DFT results

formula & space group & theory & R at λ = 450 nm [%] & R at λ = 550 nm [%] & R at λ = 633 nm [%] & R at λ = 650 nm [%] \\
\hline
AlRhO2 & P63/mmc & r2SCAN & 46 & 51 & 61 & 62 \\
monoclinic Zn$_2$Ga$_6$Sn intermetallic & C2/m & r2SCAN & 83 & 82 & 83 & 83 \\
tetradymite-type Hf$_2$PTe$_2$ & R-3m & r2SCAN+rVV10 & 41 & 35 & 32 & 31 \\
tetragonal MgTa$_2$Ni$_9$ intermetallic & P4/mmm & r2SCAN & 63 & 62 & 62 & 62 \\
rhombohedral CaMg$_2$Ag$_2$Sn$_2$ intermetallic & R-3m & r2SCAN & 53 & 47 & 51 & 50 \\
Mg3Pd3Ga & R-3m & r2SCAN & 41 & 71 & 79 & 79 \\
Sc4RuZnGa2 & R-3m & r2SCAN & 46 & 49 & 46 & 47 \\
CaY3Ag2 & Pmc21 & r2SCAN & 46 & 51 & 54 & 54 \\
orthorhombic Y$_3$As$_2$Se & Immm & r2SCAN & 32 & 27 & 25 & 24 \\
In5Al & I4/mcm & r2SCAN & 88 & 87 & 86 & 87 \\
orthorhombic Sr$_3$Pt$_2$P$_3$ (strontium platinum phosphide) & Cmcm & r2SCAN & 35 & 36 & 33 & 33 \\
trigonal LaPdPt$_2$Ga$_2$ intermetallic & P-3m1 & r2SCAN & 51 & 55 & 60 & 61 \\